* VWGeSi3 (#38), substitutional Fe impurity at the W site (Fe_W), on 1 of 6 sublattice sites: r2SCAN-L (remark: doubtful: it includes the strain energy of another functional's geometry) substitution energy 0.73 eV
* Ti2Ni2Zn3 (#166), substitutional Co impurity at the Ni site (Co_Ni), on 1 of 8 sublattice sites: PET-OMat-S (machine-learned potential) substitution energy 0.17 eV
* BaMg2Au2 (#139), substitutional Ag impurity at the Au site (Ag_Au), on 1 of 10 sublattice sites: PBEsol substitution energy 0.94 eV
* B-Ta2O5, substitutional Cd impurity at the Ta site (Cd_Ta), on 1 of 8 sublattice sites: PET-OMat-S (machine-learned potential) substitution energy 11.81 eV
* CaPtGe (#157), substitutional Si impurity at the Ge site (Si_Ge), on 1 of 9 sublattice sites: MACE-MPA-0 (machine-learned potential) substitution energy 0.04 eV
* Ba3Ir4Ge4 (#121), substitutional Co impurity at the Ir site (Co_Ir), on 1 of 12 sublattice sites: PET-OMat-S (machine-learned potential) substitution energy 0.70 eV
* Ca2AgIn (#225), substitutional Pt impurity at the Ag site (Pt_Ag), on 1 of 8 sublattice sites: PET-OMAD-S (machine-learned potential) substitution energy -0.81 eV
* BaSrSnO4 (#63), substitutional Na impurity at the Sr site (Na_Sr), on 1 of 6 sublattice sites: r2SCAN substitution energy 4.74 eV